Computed values

Hf2PdGe2 in C2/m by r2SCAN → real relative permittivity (n² − k²) at 633 nm 5.0, dielectric loss factor ε″ at 633 nm wavelength 21
orthorhombic PtMg2O4 in Imma, No. 74 by r2SCAN → me* 0.79 m0
monoclinic Ta2Ti2Cu3O12 in C2/m, No. 12 by r2SCAN → ΔHf -2.41 eV atom⁻¹
tetragonal Cs3Ge2Br7 in I4/mmm, No. 139 by r2SCAN+rVV10 → Br 4p-band center vs. VBM (occupied states) -3.02 eV
ZrCuGa in P63/mmc by r2SCAN → ΔHf -0.49 eV atom⁻¹
orthorhombic IrZrSc in Pnma, No. 62 by r2SCAN → reflectance trough wavelength 490 nm, reflectivity at the dip 42 %
monoclinic ZnFeSiO4·H2O in Cc, No. 9 by r2SCAN+U → VB1–VB2 splitting in the spin channel of the VBM 0.08 eV
orthorhombic AlAuTe2 in Ibam, No. 72 by r2SCAN+rVV10 → hole DOS effective mass 0.53 m0, 300 K effective density of valence-band states NV 9.6e+18 cm⁻³, splitting of the top two valence bands 1.11 eV